DFT results

We ran HISS on the point defect As_O in α-alumina (total spin moment of 0 μB in the +5 charge state and 1 μB in the +4 charge state) (remark: it has rearranged away from the named sites; an unsure charge correction; such values missed their lab check) and found that its Franck–Condon relaxation energy in charge state +5 after a vertical transition from charge state +4 is 1.32 eV, its Huang–Rhys factor S for relaxation in charge state +5 from the geometry of charge state +4 is 20, its effective vibrational energy ħΩ of the charge +5 state along the +5/+4 configuration coordinate is 56 meV, its Franck–Condon relaxation energy in charge state +4 after a vertical transition from charge state +5 is 1.35 eV, its Huang–Rhys factor S for relaxation in charge state +4 from the geometry of charge state +5 is 20 and its effective vibrational energy ħΩ of the charge +4 state along the +5/+4 configuration coordinate is 58 meV.

When the point defect Si_i in diamond cubic silicon (total spin moment of 0 μB in the +2 charge state and 1 μB in the +1 charge state) is calculated with DFT-HSE06 (remark: one charge is never the lowest (negative U); such values missed their lab check), the Franck–Condon relaxation energy in charge state +2 after a vertical transition from charge state +1 is 0.35 eV, the Huang–Rhys factor S for relaxation in charge state +2 from the geometry of charge state +1 is 18, the effective vibrational energy ħΩ of the charge +2 state along the +2/+1 configuration coordinate is 19 meV, the effective vibrational energy ħΩ of the charge +1 state along the +2/+1 configuration coordinate is 19 meV and the full width at half maximum of the emission band at 0 K for hole capture at charge +1 is 0.20 eV.

We ran DFT-HSE06 on the C_O–V_O center in alpha-quartz silica in P3_221, #154 (total spin moment of 2 μB in the 0 charge state and 1 μB in the -1 charge state) (remark: the spin is unsure; such values missed their lab check) and found that its Franck–Condon relaxation energy in charge state 0 after a vertical transition from charge state -1 is 1.17 eV, its Huang–Rhys factor S for relaxation in charge state 0 from the geometry of charge state -1 is 18, its effective vibrational energy ħΩ of the charge 0 state along the 0/-1 configuration coordinate is 54 meV, its Franck–Condon relaxation energy in charge state -1 after a vertical transition from charge state 0 is 1.19 eV, its Huang–Rhys factor S for relaxation in charge state -1 from the geometry of charge state 0 is 18 and its effective vibrational energy ħΩ of the charge -1 state along the 0/-1 configuration coordinate is 58 meV.

When the C_O–Sn_Hf center in monoclinic hafnium oxide (3-fold Hf-coordinated O site, mean distance 2.08 Å, total magnetic moment 1 μB for q = +3 and 0 μB for q = +2) is calculated with HISS (remark: it has rearranged away from the named sites; one charge is never the lowest (negative U); such values missed their lab check), the Franck–Condon relaxation energy in charge state +3 after a vertical transition from charge state +2 is 1.29 eV, the Huang–Rhys factor S for relaxation in charge state +3 from the geometry of charge state +2 is 32, the effective vibrational energy ħΩ of the charge +3 state along the +3/+2 configuration coordinate is 36 meV, the Franck–Condon relaxation energy in charge state +2 after a vertical transition from charge state +3 is 1.55 eV, the Huang–Rhys factor S for relaxation in charge state +2 from the geometry of charge state +3 is 34 and the effective vibrational energy ħΩ of the charge +2 state along the +3/+2 configuration coordinate is 42 meV.